Mn4SSeTe3Zn [Cm] by MACE-MPA-0 (machine-learned potential) (remark: not the ground state) => bulk modulus K 42 GPa
VSe [P63/mmc], -2.4% biaxial strain in the (0001) plane, other dimensions held by DFT-r2SCAN (remark: not the ground state) => average DOS within approximately ±0.2 eV of the Fermi level 0.141 states/eV per atom, electron spin polarization in an energy window around EF 30.63 %, largest local magnetic moment (spin contribution) 2.676 μB, elastic strain energy 14.07 meV/atom, mean in-plane stress σ∥ (positive = tensile) -5.090 GPa
BeCd4Se5 [I-4] by DFT-PBEsol (remark: without LO-TO splitting) => highest phonon wavenumber at q = 0 (without LO–TO splitting) 452 cm^-1
LaY2Ga [P4/mmm] by DFT-PBEsol => C13 33.02 GPa, C33 53.54 GPa, C44 41.69 GPa, ħω_p (directional average) 3.673 eV, intraband plasma energy for polarisation parallel to the basal plane 3.878 eV, bare c-axis plasma frequency ωp,c 3.224 eV
Ti2Rh2CoNi3 intermetallic [Fmmm] by DFT-r2SCAN => formation energy -0.5 eV/atom
Ga3AlSb3As [Pm] by DFT-r2SCAN => formation energy -0.3 eV/atom
calcium copper oxide CaCuO2 [Cmmm] by PBEsol+DMFT => largest long-lived d-shell local moment in the paramagnetic state 0.216 μB, highest instantaneous on-site magnetic moment of the d electrons 0.789 μB, quasiparticle mass renormalization 1.973
lanthanum tungsten oxide LaWO4 [Cmmm], constrained to the ScWO4 lattice by DFT-r2SCAN => average DOS within approximately ±0.2 eV of the Fermi level 0.288 states/eV per atom
hafnium tin sulfide HfSnS4 [P3m1], biaxially strained by +0.75% in the (0001) plane by MACE-MPA-0+D3(BJ) (machine-learned potential) => elastic strain energy 1.382 meV/atom, mean in-plane stress σ∥ (positive = tensile) 1.326 GPa
CaIrGaMg intermetallic [R3m] by DFT (LDA) => average DOS within approximately ±0.2 eV of the Fermi level 0.637 states/eV per atom, average electron speed at the Fermi level 4.225 10⁵ m/s
gold gallium selenide AuGaSe2 [C2] by WC => formation energy -0.3 eV/atom
cesium zinc indium fluoride CsZnInF6 [P312] by DFT-HSE06 => CBM effective mass 0.59 m0
CaIn2O4 [Fd-3m] by DFT-PBEsol => mean atomic volume 14 Å^3/atom
tungsten molybdenum germanide WMoGe4 [Cmmm] by DFT-r2SCAN => formation energy 0.0 eV/atom
BaCa2OP2Sr [I4mm], ε_[001] = +0.5%, uniaxial by DFT-r2SCAN => mean atomic volume 25 Å^3/atom
scandium aluminum phosphide ScAl4P5 [I-4] by DFT (LDA) => lowest ω_opt(Γ) (< 0 if imaginary) 128.0 cm^-1
sodium strontium bismuth fluoride Na2SrBiF [P4/mmm] by DFT (LDA) (remark: doubtful: the gap is so narrow that the bands may be inverted) => harmonic average of the effective mass of holes over crystal directions 0.205 m0
Ni3Au3Pd2 [C222] by DFT-HSE06 => net spin moment 0.4 μB/atom
FInSe [C2/m] by r2SCAN+D3(BJ) => mean atomic volume 21 Å^3/atom
AlBN2 [P-4m2], P = 5 GPa by B3PW91 => computed energy band gap 4.3 eV
rubidium silver titanium selenide Rb2Ag2TiSe4 [C222] by r2SCAN+rVV10 => formation energy -1.1 eV/atom
V2MoCr intermetallic [F-43m], biaxially strained by +1.5% in the (001) plane by MS1 => mean atomic volume 14 Å^3/atom
K2O4PTl [Imm2] by DFT-r2SCAN => lowest ω_opt(Γ) (< 0 if imaginary) 45.48 cm^-1, mean electronic dielectric constant ε∞ 3.023, polarization-averaged long-wavelength refractive index 1.739
GeSi4C5 [Imm2] by DFT (LDA) => mean atomic volume 10 Å^3/atom